DFT results

When the fluorine–nitrogen complex (F_{O}–N_{O}) in HfO2 [No. 29] (charge -1, spin 1/2, on the O site with 3 Hf at a mean 2.10 Å and the O site with 4 Hf at a mean 2.18 Å, about C1 symmetry, nucleus: Hf with 7 O at 2.04 to 2.24 Å, 3.37 Å from the atom with the most spin) is calculated with HSE06 (remark: this charge is never the stable one; the electron may be partly the host's own), the Voronoi atomic spin population ρ is 0.020 electrons, the atomic s spin population ρs (PAW sphere) is 0.001 electrons and the atomic d spin population ρd (PAW sphere) is 0.019 electrons.